We ran GGA-PBEsol on Be1 Cu4 Ge2 Se6 Te2 Zn1 (space group Pm) (+0.8% biaxial strain in the (001) plane) and found that its atomic volume is 22 A^3/atom.